Compound, System, Functional, Remark, Result
"methylated a-SiO2 slab modeling SiOCH, bearing 2.8 Si-CH3 groups and 1.4 OH groups per nm²", "reaction [C2H3O2]* + Ru(chd)(CO)3 → [C2H3O2]Ru(chd)(CO)2* + CO (Ru(chd)(CO)3 = tricarbonyl(1,3-cyclohexadiene)ruthenium) at a full inhibitor layer of acetic acid (bound by AcOH + OH* → C2H3O2* + H2O; 0.7 per nm²), 1.45 nm² slab cell, gas phase at 10 Pa", transition-state theory on ωB97M-V//r2SCAN+rVV10, not checked against measurements; an unconfirmed saddle; one patch of a glass that a learned potential made; the slab may have a lower form; with estimated vibrations, "log10 of the net rate per site in s⁻¹ at 150 °C, for this reaction in the absence of competing ones -14.8; log10 of the net rate per site in s⁻¹ at 250 °C, for this reaction in the absence of competing ones -12.0; log10 of the net rate per site in s⁻¹ at 350 °C, for this reaction in the absence of competing ones -10.2"
a-Al2O3 (7.2 OH/nm²), "reaction OH* + Si(nBu)(OH)3 → C4H11O3Si* + H2O (Si(nBu)(OH)3 = butyltrihydroxysilane), 1.11 nm² slab cell, gas phase at 10 Pa", transition-state theory on r2SCAN+rVV10, this method missed its lab check on sticking probabilities; one patch of a glass that a learned potential made; the slab has a lower form; with estimated vibrations, "log10 of the net rate per site in s⁻¹ at 150 °C, for this reaction in the absence of competing ones -0.2; log10 of the net rate per site in s⁻¹ at 250 °C, for this reaction in the absence of competing ones 3.0; log10 of the net rate per site in s⁻¹ at 350 °C, for this reaction in the absence of competing ones 3.9; log10 of the net rate per site in s⁻¹ at 450 °C, for this reaction in the absence of competing ones 3.5"